Compound	System	Functional	Remark	Result
B impurity at the Σ9 (114)[1-10] symmetric tilt grain boundary in face-centered cubic Rh	solute concentration at the boundary of 1 atom/1.23 nm²	r2SCAN meta-GGA	only its sign was checked against measurements; the fracture surfaces are metastable; the host has moments that may be an artifact	Rice-Wang change in the work of separation per solute atom (negative if embrittling) (solute at its most stable site on either fracture surface) -0.63 eV; change in the work of separation per area (solute at its most stable site on either fracture surface) -0.08 J/m²
interfacial Cl at coincident Mo(110)/w-AlN(000-1) (N-terminated)	areal solute density 1/0.84 nm⁻², commensurate 6:5 surface cells, θ = 19.5°, ε(AlN) = 1.4%, -0.6%	DFT (PBEsol)	the same calculation in r2SCAN missed its lab check; an idealized interface, with no sites tried inside the AlN	Rice-Wang change in the work of separation per solute atom (negative if embrittling) (solute on the Mo fracture surface) -3.22 eV
substitutional Cl on the Al site at the Σ5 (210)[001] symmetric tilt grain boundary in L1₂-ordered Al3Sc	solute concentration at the boundary of 1 atom/1.12 nm²	r2SCAN meta-GGA	not checked against measurements	Rice-Wang change in the work of separation per solute atom (negative if embrittling) (solute at its most stable site on either fracture surface) -3.02 eV; change in the work of separation per area (solute at its most stable site on either fracture surface) -0.43 J/m²; free-surface segregation energy from a substitutional site in bulk Al3Sc (negative if bound) (solute at its most stable site on either fracture surface) -4.54 eV
Mn substitution for Si at the Σ11 (113)[1-10] symmetric tilt GB in fluorite CoSi2	solute concentration at the boundary of 1 atom/0.94 nm²	r2SCAN meta-GGA	not checked against measurements; the host has moments that may be an artifact; the fracture surfaces are metastable	Rice-Wang change in the work of separation per solute atom (negative if embrittling) (solute at its most stable site on either fracture surface) -0.95 eV; change in the work of separation per area (solute at its most stable site on either fracture surface) -0.16 J/m²; free-surface segregation energy from a substitutional site in bulk CoSi2 (negative if bound) (solute at its most stable site on either fracture surface) -1.64 eV
Si impurity at the Σ5 (210)[001] symmetric tilt grain boundary in face-centered cubic Ir	solute concentration at the boundary of 1 atom/0.83 nm²	r2SCAN meta-GGA	only its sign was checked against measurements; the fracture surfaces are metastable	Rice-Wang change in the work of separation per solute atom (negative if embrittling) (solute at its most stable site on either fracture surface) -1.05 eV; change in the work of separation per area (solute at its most stable site on either fracture surface) -0.20 J/m²
molybdenum at the [1-10] tilt Σ11 (113) symmetric coincidence-site-lattice grain boundary in FCC Cu	solute concentration at the boundary of 1 atom/0.85 nm²	r2SCAN meta-GGA	only its sign was checked against measurements	Rice-Wang change in the work of separation per solute atom (negative if embrittling) (solute at its most stable site on either fracture surface) -0.02 eV; change in the work of separation per area (solute at its most stable site on either fracture surface) 0.00 J/m²
copper at the coincidence-lattice interface of ruthenium (0001) with the titanium-terminated (111) face of TiN	areal solute density 1/1.01 nm⁻², commensurate 16:13 surface cells, θ = 13.9°, ε(TiN) = 0.3%, 0.3%	r2SCAN meta-GGA	this method missed its lab check; an idealized interface, with no sites tried inside the TiN; the conductor would break within itself first	Rice-Wang change in the work of separation per solute atom (negative if embrittling) (solute on the TiN fracture surface) -0.10 eV; change in the work of separation per area (solute on the TiN fracture surface) -0.02 J/m²
Al at the Cu(111)/bilayer graphene coincidence interface	solute density one per 0.66 nm², 12:13 coincidence cell, 16.1° rotation, graphene strained by -1.5% and -1.5%	r2SCAN+rVV10	the same calculation in r2SCAN missed its lab check; an idealized interface, with no sites tried inside the graphene	Rice-Wang change in the work of separation per solute atom (negative if embrittling) (solute on the graphene fracture surface) 3.67 eV; change in the work of separation per area (solute on the graphene fracture surface) 0.89 J/m²
sulfur atom replacing rhodium at the Σ3 [1-10](112) symmetric tilt grain boundary in RhAl of CsCl type	solute concentration at the boundary of 1 atom/0.87 nm²	r2SCAN meta-GGA	not checked against measurements	Rice-Wang change in the work of separation per solute atom (negative if embrittling) (solute at its most stable site on either fracture surface) -3.21 eV; change in the work of separation per area (solute at its most stable site on either fracture surface) -0.59 J/m²; free-surface segregation energy from a substitutional site in bulk RhAl (negative if bound) (solute at its most stable site on either fracture surface) -4.77 eV
interstitial N at the coincidence interface of Si-terminated CoSi2(111) with β-Si3N4(0001)	areal solute density 1/0.49 nm⁻², commensurate 4:1 surface cells, θ = 0°, ε(Si3N4) = -1.2%, -1.2%	RPBE	the same calculation in r2SCAN missed its lab check; an idealized interface, with no sites tried inside the Si3N4; the fracture surfaces are metastable; includes a transfer of charge that parted faces wouldn't have	Rice-Wang change in the work of separation per solute atom (negative if embrittling) (solute on the Si3N4 fracture surface) 0.69 eV
Si substituting for Al at the coincidence interface of NiAl(110) with Ru(0001)	one solute atom per 0.93 nm², matched at 8:15 surface cells, rotated by 30°, Ru strained by -0.2% and -2.2%	RPBE	the same calculation in r2SCAN missed its lab check; an idealized interface, with no sites tried inside the Ru; the conductor would break within itself first	Rice-Wang change in the work of separation per solute atom (negative if embrittling) (solute on the NiAl fracture surface) -0.06 eV
Ru(0001)/β-Si3N4(0001) CSL heterointerface containing Ta	areal solute density 1/1.58 nm⁻², commensurate 25:3 surface cells, θ = 30°, ε(Si3N4) = 2.6%, 2.6%	r2SCAN meta-GGA	this method missed its lab check; an idealized interface, with no sites tried inside the Si3N4; includes a transfer of charge that parted faces wouldn't have	Rice-Wang change in the work of separation per solute atom (negative if embrittling) (solute on the Si3N4 fracture surface) 2.00 eV; change in the work of separation per area (solute on the Si3N4 fracture surface) 0.20 J/m²
Cu at the Mo/α-Al2O3 coincidence phase boundary, (110) plane of Mo against the Al-terminated (0001) plane of α-Al2O3	areal solute density 1/0.77 nm⁻², commensurate 11:4 surface cells, θ = 7.1°, ε(Al2O3) = 2.4%, -3.9%	RPBE	the same calculation in r2SCAN missed its lab check; an idealized interface, with no sites tried inside the Al2O3; the cell's two interfaces act on each other across the thin layer	Rice-Wang change in the work of separation per solute atom (negative if embrittling) (solute on the Mo fracture surface) -0.35 eV
Ti at the coincidence interface between Cu(111) and Ti-terminated TiN(111)	areal solute density 1/0.66 nm⁻², commensurate 4:3 surface cells, θ = 30°, ε(TiN) = -2.4%, -2.4%	r2SCAN meta-GGA	this method missed its lab check; an idealized interface, with no sites tried inside the TiN; the conductor would break within itself first	Rice-Wang change in the work of separation per solute atom (negative if embrittling) (solute on the Cu fracture surface) 0.23 eV; change in the work of separation per area (solute on the Cu fracture surface) 0.06 J/m²
B in an interstitial site at the Al3Sc(111)–Ru(0001) coincidence boundary	solute coverage 1 atom per 0.87 nm², 3:13 coincidence cell, 16.1° rotation, Ru strained 2.7% and 2.7%	RPBE	the same calculation in r2SCAN missed its lab check; an idealized interface, with no sites tried inside the Ru; the conductor would break within itself first	Rice-Wang change in the work of separation per solute atom (negative if embrittling) (solute on the Ru fracture surface) -0.42 eV
B at the coincidence interface of Cu(111) with β-Si3N4(0001)	one solute atom per 0.50 nm², matched at 9:1 surface cells, rotated by 0°, Si3N4 strained by -0.3% and -0.3%	DFT (PBEsol)	the same calculation in r2SCAN missed its lab check; an idealized interface, with no sites tried inside the Si3N4; the fracture surfaces are metastable; the conductor would break within itself first	Rice-Wang change in the work of separation per solute atom (negative if embrittling) (solute on the Cu fracture surface) -0.07 eV